We ran r2SCAN meta-GGA on Ba3Ga2 (space group C2/c) and found that its width of hyperbolic range is 0.00 eV and its mean interband ε2 from 800 to 2500 nm is 27.
When Y4Cu5Zn3 (space group Pm) is calculated with r2SCAN meta-GGA, the volume is 18.3 Å³/atom.
We ran r2SCAN+U on rhombohedral Bi$_{25}$FeO$_{39}$ (bismuth iron oxide) (space group #146) and found that its hole mass (in the ab plane) is 6.3 m_e and its hole mass (along c) is 7.5 m_e.
When Cs3CuCl5 (space group I422) is calculated with r2SCAN+U+rVV10, the energy of formation is -1.79 eV/atom.
We ran r2SCAN meta-GGA on orthorhombic Ca$_3$PbF$_2$ (calcium lead fluoride) (space group #63) and found that its mean electron mass is 0.47 m_e.
When monoclinic Ga$_2$TeS$_2$ (space group #9) is calculated with r2SCAN+rVV10, the field gradient Vzz (Te) is -24.5 ×10²¹ V/m² and the field gradient's asymmetry (Te) is 0.26.
When rhombohedral Li$_3$Ce$_3$PuSe$_8$ (lithium cerium plutonium selenide) (space group #166) is calculated with r2SCAN+rVV10, the volume is 26.1 Å³/atom.
We ran HSE06 hybrid DFT on monoclinic C$_{19}$H$_{19}$FeN (space group #4) and found that its calculated band gap is 4.47 eV.
When monoclinic KTlMn$_2$Br$_6$ (potassium thallium manganese bromide) (space group #15) is calculated with r2SCAN+U+rVV10, the electrons per atom (filled shells, K 3p) is 6.0, the band centre from the valence band top (filled shells, K 3p) is -12.52 eV, the electrons per atom (filled shells, Tl 6s) is 1.9, the band centre from the valence band top (filled shells, Tl 6s) is -3.33 eV, the electrons per atom (filled shells, Tl 6p) is 0.9 and the electrons per atom (filled shells, Mn 3d) is 5.2.
We ran r2SCAN shifted to the HSE06 gap on hexagonal La$_3$NiFeS$_7$ (lanthanum nickel iron sulfide) (space group #173) and found that its refractive index at 589 nm (across c) is 2.86 and its refractive index at 589 nm (along c) is 2.90.
When monoclinic K$_3$CaCe$_2$S$_6$ (potassium calcium cerium sulfide) (space group #12) is calculated with r2SCAN+rVV10, the field gradient Vzz (Ca) is 1.04 ×10²¹ V/m², the field gradient's asymmetry (Ca) is 0.06, the quadrupole coupling size (Ca) is 1.03 MHz and the highest NQR line (Ca) is 0.220 MHz.
We ran r2SCAN meta-GGA on Cu3MnS4 (space group P-43m) and found that its field gradient Vzz (Cu) is -0.92 ×10²¹ V/m², its field gradient's asymmetry (Cu) is 0.06, its quadrupole coupling size (Cu) is 4.90 MHz, its highest NQR line (Cu) is 2.45 MHz, its field gradient Vzz (Mn) is -0.095 ×10²¹ V/m² and its field gradient's asymmetry (Mn) is 0.00.